DFT results

| Compound | Symmetry | Functional | Volume [Å³ per atom] |
|---|---|---|---|
| SnBi₂Te₄ | R3̄m, No. 166 | rVV10 | 35 |
| Ti₂Ta₅Mo | I4/mmm, No. 139 | r2SCAN meta-GGA | 17 |